DFT results

* Al2ZnAu8 (P-1): SOGGA (remark: doubtful: it includes the strain energy of another functional's geometry) energy of formation -0.23 eV per atom
* Cd5Zn2S7 (Cm), neutral Cd vacancy (site 3 of 5), 28-atom cell, from the pure elements: DFT-LDA (remark: doubtful: it includes the strain energy of another functional's geometry) defect formation energy 4.09 eV
* Cd7PbS8 (Amm2): HSE06 hybrid DFT (remark: doubtful: it includes the strain energy of another functional's geometry) energy of formation -0.67 eV per atom
* NiIrScMg (F-43m), (110) slab, 6.6 Å thick film: r2SCAN meta-GGA work function 4.11 eV
* Sn2FeSrBa2O9 (P3m1): r2SCAN meta-GGA calculated band gap 0.00 eV
* Rh7Y (Fm-3m), ruthenium-for-rhodium substitution (next to 12 Rh), 1-in-28 replacement: MACE-MPA-0 (machine-learned potential) substitution energy 0.08 eV
* Mg4Ca3 (I4/mmm), (110) slab, 7.9 Å thick film: r2SCAN meta-GGA work function 3.18 eV
* LaVO4 (I41/a), (001) surface, 11.9 Å film: r²SCAN+SOC electron affinity 3.66 eV
* layered perovskite distrontium ruthenate, phosphorus-for-oxygen substitution (next to 1 Ru), 1-in-20 replacement: PBEsol+DMFT largest lasting moment of a d shell in the paramagnet 1.196 μB, largest instantaneous moment of a d shell 1.879 μB
* Ga3ZnCo4 (R-3m), (11-20) slab, 4.0 Å thick film: r2SCAN meta-GGA (remark: doubtful: the cells may be in different spin or electronic states, so their differences needn't come from the stated change) net moment 0.78 μB per atom
* BiSb3Se4Te2 (Cm): r²SCAN+D3(BJ) mean spacing of the layers 9.895 Å
* Pb2SnFe2V (Amm2): r2SCAN meta-GGA net moment 1.11 μB per atom